Simulation summary

bare Cu(111) surface, hydridodimethylaluminium adsorbed on a full inhibitor layer of aniline (bound by aniline → C6H6N* + ½ H2; 5.4 per nm²), less one molecule per cell,, in-plane cell area 1.48 nm² by r2SCAN+rVV10 => shortest distance from the molecule's Al to an inhibitor's C 2.51 Å, height of the precursor's Al above the undisturbed layer's top heavy atom 1.7 Å, net Bader charge of the adsorbed molecule -0.01 e